Computed values

Q: What does HSE06, with the vacuum from r2SCAN+rVV10 give for the GaAlS3 (0001) surface (R-3m)?
A: The IP (HSE06, most stable facet) is 7.86 eV and the electron affinity χ calculated with HSE06 is 5.18 eV.